Calculations on the (110) facet of beta-molybdenum digermanide (I4/mmm) (slab: large) with DFT (r2SCAN) yield a C adsorption energy (r2SCAN) of 2.79 eV, an O adsorption energy (r2SCAN) of -0.56 eV and a difference in adsorption energies (C minus O) at the r²SCAN level of 3.34 eV.

With DFT (r2SCAN), we obtain for NaAlO2 (sodium aluminate) (I-42d) a D_calc of 2.82 g/cm³ and a cohesive energy (E_coh) of 5.39 eV/atom. Measurements on NaAlO2 (β, Pna21) find a density of 2.74 g/cm³.

With DFT (r2SCAN), we obtain for the (0001) facet of Au3Ti6N4 (P-31m) a surface energy σ of 1.0 J/m^2.

Calculations on the (210) facet of CaNiGe3 (Pm-3n) (spin polarisation off) with DFT (r2SCAN) yield a surface energy σ of 0.7 J/m^2.